Calculated properties

Within LAK on r2SCAN geometries, ZnO:Zr (P63mc, [Zr] = 1.2×10²¹ cm⁻³, 2.78% of Zn sites) (neutral dopants in a periodic supercell, undoped r2SCAN lattice parameters, without SOC) (remark: the same calculation in HSE06 missed its lab check) is found to have a calculated energy gap change of the dopant-free host with an equal number of excess electrons in a homogeneous neutralizing background of -0.022 eV, an increase in the optical gap ΔE_g,opt (undoped host, equal electron density in jellium) of 1.842 eV, a conductivity effective mass of the undoped host with an equal electron concentration in jellium of 0.561 m₀ and an unscreened Drude plasma energy with the dopants replaced by jellium at the same free-electron density of 2.41 eV.
Within LAK on r2SCAN geometries, P-4m2 Si3Ge with 3.8×10²⁰ Ga atoms/cm³ occupying 3.12% of the Ge positions (ordered-alloy model without spin-orbit coupling, periodic arrangement of neutral dopant atoms, undoped bulk r2SCAN cell dimensions) (remark: the same calculation in HSE06 missed its lab check) is found to have a calculated hole-induced band gap change in the pristine host (jellium model, equal carrier density) of 0.007 eV, a m*_opt (undoped host + jellium, same hole concentration) of 0.340 m₀ and a bare plasma energy of the undoped host with the same number of holes in jellium of 1.24 eV.
Within TASK on r2SCAN+rVV10 geometries, P-doped 2H-WS2 (P63/mmc) with 1% of S sites substituted (3.7×10²⁰ cm⁻³) (layered bulk, neutral dopants in a periodic supercell, undoped r2SCAN+rVV10 lattice parameters, without SOC) (remark: the same calculation in HSE06 missed its lab check) is found to have a calculated hole-induced band gap change in the pristine host (jellium model, equal carrier density) of 0.003 eV, a m*_opt (undoped host + jellium, same hole concentration) of 0.686 m₀ and a bare plasma energy of the undoped host with the same number of holes in jellium of 0.859 eV.
Within HSE06 on r2SCAN geometries, In2O3 (Ia-3) with Ti on 6.25% of the In sites (1.9×10²¹ cm⁻³) (periodic array of neutral dopants, site beside 6 O, at the undoped r2SCAN lattice, site symmetry 2, no spin-orbit coupling) (remark: this method missed its lab check; another form is close in energy, and other methods may prefer it) is found to have a calculated energy gap change of the dopant-free host with an equal number of excess electrons in a homogeneous neutralizing background of -0.203 eV, an increase in the optical gap ΔE_g,opt (undoped host, equal electron density in jellium) of 1.597 eV, a conductivity effective mass of the undoped host with an equal electron concentration in jellium of 0.428 m₀ and an unscreened Drude plasma energy with the dopants replaced by jellium at the same free-electron density of 2.48 eV.
SnO2 (P42/mnm) doped on the O site at an atomic ratio Cl/(Cl + O) = 1.04% (5.7×10²⁰ cm⁻³) (non-SOC calculation, ordered array of charge-neutral dopants, local symmetry C_2v, undoped lattice constants from r2SCAN) was studied in DFT (r2SCAN) (remark: the same calculation in HSE06 missed its lab check; another form is close in energy, and other methods may prefer it), where its calculated energy gap change of the dopant-free host with an equal number of excess electrons in a homogeneous neutralizing background equals -0.003 eV, its increase in the optical gap ΔE_g,opt (undoped host, equal electron density in jellium) equals 1.026 eV, its conductivity effective mass of the undoped host with an equal electron concentration in jellium equals 0.344 m₀ and its unscreened Drude plasma energy with the dopants replaced by jellium at the same free-electron density equals 1.52 eV.
SiGe (F-43m) with In on 3.12% of the Ge sites (7.3×10²⁰ cm⁻³) (ordered alloy, periodic array of neutral dopants, at the undoped r2SCAN lattice, no spin-orbit coupling) was studied in TASK on r2SCAN geometries (remark: the same calculation in HSE06 missed its lab check), where its calculated hole-induced band gap change in the pristine host (jellium model, equal carrier density) equals 0.018 eV, its m*_opt (undoped host + jellium, same hole concentration) equals 0.294 m₀ and its bare plasma energy of the undoped host with the same number of holes in jellium equals 1.85 eV.
GaAs (F-43m) with Ge on 3.12% of the As sites (6.9×10²⁰ cm⁻³) (periodic array of neutral dopants, at the undoped r2SCAN lattice, no spin-orbit coupling) was studied in LAK on r2SCAN geometries (remark: the same calculation in HSE06 missed its lab check), where its calculated hole-induced band gap change in the pristine host (jellium model, equal carrier density) equals 0.000 eV, its optical gap widening in a charged cell of the undoped host with as many holes and a uniform negative background equals 0.414 eV, its m*_opt (undoped host + jellium, same hole concentration) equals 0.427 m₀ and its bare plasma energy of the undoped host with the same number of holes in jellium equals 1.49 eV.
Within HSE06 on r2SCAN geometries, C2/m β-Ga2O3 with 2.78% Cl-for-O substitution (1.6×10²¹ dopants per cm³) (neutral impurity under periodic boundary conditions, site surrounded by 3 Ga (1 being tetrahedral), site-symmetry group m (C_s), cell held at the undoped r2SCAN lattice, without spin-orbit coupling) (remark: this method missed its lab check) is found to have a calculated energy gap change of the dopant-free host with an equal number of excess electrons in a homogeneous neutralizing background of -0.168 eV, an increase in the optical gap ΔE_g,opt (undoped host, equal electron density in jellium) of 1.290 eV, a conductivity effective mass of the undoped host with an equal electron concentration in jellium of 0.450 m₀ and an unscreened Drude plasma energy with the dopants replaced by jellium at the same free-electron density of 2.20 eV.
Within TASK on r2SCAN geometries, Si3Ge:Sb (P-4m2, 12.5% of Ge sites, [Sb] = 1.5×10²¹ cm⁻³) (ordered-alloy model without spin-orbit coupling, periodic arrangement of neutral dopant atoms, undoped bulk r2SCAN cell dimensions) (remark: the same calculation in HSE06 missed its lab check) is found to have a calculated energy gap change of the dopant-free host with an equal number of excess electrons in a homogeneous neutralizing background of -0.044 eV.
Si3Ge (P-4m2) with Al on 6.25% of the Ge sites (7.5×10²⁰ cm⁻³) (ordered alloy, periodic array of neutral dopants, at the undoped r2SCAN lattice, no spin-orbit coupling) was studied in DFT (r2SCAN) (remark: the same calculation in HSE06 missed its lab check), where its calculated hole-induced band gap change in the pristine host (jellium model, equal carrier density) equals 0.016 eV, its m*_opt (undoped host + jellium, same hole concentration) equals 0.345 m₀ and its bare plasma energy of the undoped host with the same number of holes in jellium equals 1.74 eV.
R3m-structured InGaZnO4 with 7.7×10²⁰ Ti atoms per cubic centimeter in place of 6.25% of its Zn atoms (crystal with separate Ga and Zn layers, neutral dopants in a periodic supercell, undoped r2SCAN lattice parameters, without SOC) was studied in LAK on r2SCAN geometries (remark: the same calculation in HSE06 missed its lab check), where its calculated energy gap change of the dopant-free host with an equal number of excess electrons in a homogeneous neutralizing background equals 0.020 eV, its increase in the optical gap ΔE_g,opt (undoped host, equal electron density in jellium) equals 1.433 eV, its conductivity effective mass of the undoped host with an equal electron concentration in jellium equals 0.496 m₀ and its unscreened Drude plasma energy with the dopants replaced by jellium at the same free-electron density equals 2.06 eV.
P-4m2 Si3Ge with 2.5×10²⁰ Al atoms/cm³ occupying 0.694% of the Si positions (ordered alloy, periodic array of neutral dopants, site beside 2 Si and 2 Ge, at the undoped r2SCAN lattice, site symmetry mm2, no spin-orbit coupling) was studied in TASK on r2SCAN geometries (remark: the same calculation in HSE06 missed its lab check; another form is close in energy, and other methods may prefer it), where its calculated hole-induced band gap change in the pristine host (jellium model, equal carrier density) equals 0.006 eV, its m*_opt (undoped host + jellium, same hole concentration) equals 0.287 m₀ and its bare plasma energy of the undoped host with the same number of holes in jellium equals 1.10 eV.
Within TASK on r2SCAN geometries, InGaZnO4 (R3m) with Ti on 4% of the Ga sites (4.9×10²⁰ cm⁻³) (crystal with Ga and Zn in separate layers, periodic array of neutral dopants, at the undoped r2SCAN lattice, no spin-orbit coupling) (remark: the same calculation in HSE06 missed its lab check) is found to have a calculated energy gap change of the dopant-free host with an equal number of excess electrons in a homogeneous neutralizing background of -0.011 eV, an increase in the optical gap ΔE_g,opt (undoped host, equal electron density in jellium) of 0.714 eV, a conductivity effective mass of the undoped host with an equal electron concentration in jellium of 0.367 m₀ and an unscreened Drude plasma energy with the dopants replaced by jellium at the same free-electron density of 1.36 eV.
Within DFT (r2SCAN), SiGe (F-43m) with Ga replacing 1.56% of the Si atoms (3.7×10²⁰ cm⁻³) (ordered-alloy model without spin-orbit coupling, periodic arrangement of neutral dopant atoms, undoped bulk r2SCAN cell dimensions) (remark: the same calculation in HSE06 missed its lab check) is found to have a calculated hole-induced band gap change in the pristine host (jellium model, equal carrier density) of 0.008 eV, a m*_opt (undoped host + jellium, same hole concentration) of 0.299 m₀ and a bare plasma energy of the undoped host with the same number of holes in jellium of 1.30 eV.
Ge (Fd-3m) substitutionally doped with 1.4×10²¹ cm⁻³ P (3.12 at.%) (neutral dopants in a periodic supercell, undoped r2SCAN lattice parameters, without SOC, CBM taken at L) was studied in LAK on r2SCAN geometries (remark: the same calculation in HSE06 missed its lab check), where its calculated energy gap change of the dopant-free host with an equal number of excess electrons in a homogeneous neutralizing background equals -0.013 eV.
Within DFT (r2SCAN), 3C-SiC (space group F-43m) doped with 3.0×10²¹ cm⁻³ P occupying 6.25% of the Si sites (neutral dopants in a periodic supercell, undoped r2SCAN lattice parameters, without SOC) (remark: the same calculation in HSE06 missed its lab check) is found to have a calculated energy gap change of the dopant-free host with an equal number of excess electrons in a homogeneous neutralizing background of -0.027 eV, a conductivity effective mass of the undoped host with an equal electron concentration in jellium of 0.411 m₀ and an unscreened Drude plasma energy with the dopants replaced by jellium at the same free-electron density of 3.18 eV.